Calculated properties

We ran LAK on r²SCAN geometries on a Ga atom (bonded to 4 O; 3.42 Å from the defect) at interstitial H (charge -1; as H on metal; nearest metals Zn at 1.6 Å, Zn at 1.8 Å, Ga at 3.2 Å, Ga at 3.4 Å and Zn at 3.5 Å) in amorphous gallium zinc oxide with an atomic Ga:Zn ratio of 1:2 (remark: such values missed their lab check; a learned potential made the glass; usually not the lowest form at this charge; includes a lasting rearrangement of the glass) and found that its ⁷¹Ga C_Q is 9.3 MHz. We ran HSE06 ΔSCF on r²SCAN+rVV10 geometries on an N atom (in C2H6N; bonded to 2 C, and to Hf of the surface; N-C 1.47 Å, N-surface Hf 2.14 Å) of the adsorbed product of the step Hf(NMe2)3* → Hf(NMe2)2* + NMe2* (earlier: Hf(NMe2)4 dissociates at its bond to NMe2) on clean m-HfO₂(-111) (adsorbed at a surface density of 0.76 × 10¹⁴ per cm²) (remark: not checked against measurements; the product may have lower forms) and found that its N 1s binding energy minus that of N bonded to 2 C and one Hf in Hf(NMe2)4 gas is 0.03 eV. We ran r²SCAN ΔSCF on r²SCAN+rVV10 geometries on a surface In atom (bonded to 3 P, and to N of the adsorbate; 2.4 Å below the adsorbate-free surface's top heavy atom) beside reacted NF3 (split into N (on In and P), 2 × F (on P) and F (on In)) on clean InP(110) surface (adsorbed at a surface density of 0.68 × 10¹⁴ per cm²) (remark: its lab check passed, but had no case like this; its calibration, in a metal, may not carry over; other products may be lower) and found that its binding energy Eb of the indium 3d5/2 level with respect to the vacuum level of the surface without adsorbates (calibrated to one measured line) is 449.42 eV. We ran r²SCAN with half a core hole on an O atom (neighbours Zn at 1.89 Å (which has 4 O), Zn at 1.97 Å (4 O), Zn at 2.01 Å (4 O), Zn at 2.06 Å (5 O)) in amorphous gallium zinc oxide with an atomic Ga:Zn ratio of 1:5 (sample 1, generated by quenching, no defect introduced, smeared by 1 eV, energy axis anchored to the peak position measured for ZnO) (remark: such values missed their lab check; a learned potential made the glass) and found that its O K-edge XANES onset energy at σ = 0.25 Mb is 531.89 eV, its normalized first moment of the O K-edge XAS spectrum over 528–548 eV is 538.88 eV, its O K-edge XANES peak energy (peak 1 of 2) is 537.0 eV and its hν at the 2nd of 2 O K-edge absorption maxima is 545.9 eV. When the reaction NbH3Cp2* → NbH2Cp2* + H* on Si-terminated NbSi2(10-12) precovered with 4.9 I per nm² (A = 2.05 nm²) is calculated with r²SCAN+rVV10//rev-vdW-DF2 (remark: the same calculation in rev-vdW-DF2 missed its lab check on clean surfaces' barriers; the surface itself rearranges; it binds differently on the clean surface), the change in transition-state energy from the clean surface, with both energies relative to the gas is 1.00 eV. When the reaction Rh(CH2CHCHCH2)(Cp)* → Rh(cyclo[CCHCHCHCH])(CH2CHCHCH2)* + H* on Rh(111) precovered with 12.7 H per nm² (A = 1.57 nm²) is calculated with harmonic transition-state theory on optB88-vdW//rev-vdW-DF2 (remark: the same calculation in rev-vdW-DF2 missed its lab check on clean surfaces' barriers; an adsorbate's ring lies on the surface, and has nearly left its metal; an adsorbed state may be short-lived; the barrier may be too high, as the path starts above the reactants' lowest state; may be too fast, as any rise to the separated fragments isn't counted), the log10 of the forward rate constant in s⁻¹ at 200 °C is 1.1, the log10 of the forward rate constant in s⁻¹ at 300 °C is 3.4 and the log10 of the forward rate constant in s⁻¹ at 400 °C is 5.1. When gaseous Rh(NMe2)2 (name: bis(dimethylamido)rhodium) is calculated with B2GP-PLYP-D3(BJ)//ωB97X-D3(BJ) (remark: not checked against measurements; this method's vertical and adiabatic electronic energies are in an impossible order, so at least one is poor), the vertical electron affinity is 1.05 eV. We ran PBE0-D3(BJ)/SMD//B3LYP-D4 with 12 explicit outer waters on the aqueous equilibrium [Hf(C3H2O4)2(H2O)3] ⇌ [Hf(C3H2O4)2(OH)(H2O)2]⁻ + H⁺ (ligand, in any protonation state: malonate) (remark: the same calculation in ωB97M-V/SMD missed its lab check; the method's mean absolute error on like measurements is 2.2 log units) and found that its acid ionization constant (pK_a) at 25 °C is 3.4.